First-principles data

According to GGA-PBEsol, NbW$_{4}$Cr$_{5}$ (P4/mmm) has a lowest optical phonon at the zone centre (negative if imaginary) of 55.63 cm⁻¹. According to PET-MAD-S 1.6 (machine-learned potential), BaScGeF (P4/nmm) has a lowest optical phonon at the zone centre (negative if imaginary) of 50.90 cm⁻¹. According to GGA-PBEsol, Sr2AsBr (R-3m) has a lowest optical phonon at the zone centre (negative if imaginary) of 66.54 cm⁻¹, a mean electronic relative permittivity of 6.061 and a long-wavelength refractive index (mean over directions) of 2.462. At the MACE-MPA-0 (machine-learned potential) level, ScAu$_{4}$As$_{2}$ (P4$_{2}$/mnm) shows a lowest optical phonon at the zone centre (negative if imaginary) of -99.78 cm⁻¹. According to PET-OMat-S (machine-learned potential), MgYPd (P6$_{3}$/mmc) has a lowest optical phonon at the zone centre (negative if imaginary) of 36.42 cm⁻¹. According to SevenNet-l3i5 (machine-learned potential), Co$_{4}$ZnSi$_{3}$ (R3) has a lowest optical phonon at the zone centre (negative if imaginary) of 145.8 cm⁻¹. At the GGA-PBEsol level, K2Al2Se3S (Pm) shows a lowest optical phonon at the zone centre (negative if imaginary) of 28.59 cm⁻¹, an onset of strong absorption (10 per μm) of 3.781 eV, a reflectance at 589 nm of 14.36 %, a refractive index at 589 nm of 2.220, an extinction coefficient at 589 nm of 0.000 and a refractive index at 193 nm of 2.116. According to PET-OMat-S (machine-learned potential), BaLa$_{2}$MgS$_{5}$ (I4/mcm) has a lowest optical phonon at the zone centre (negative if imaginary) of 48.45 cm⁻¹.